Formula	Symmetry	Method	Result
orthorhombic GeS	Pnma	r2SCAN	magnetic moment per atom 0.00 μB per atom
GeTcO4	Cmmm	r²SCAN, from the elastic constants	longitudinal elastic wave velocity of the polycrystalline aggregate 7.96 km/s; shear-wave speed in the polycrystal 4.27 km/s; Debye temperature (TD) derived from the elastic tensor 630 K
tetragonal V3Mn6C	I4/mmm	r2SCAN	volume per atom 12.8 Å³/atom
monoclinic NaMo(PO4)F	C2/c	r2SCAN	calculated density 3.92 g/cm3; cohesive energy 5.16 eV/atom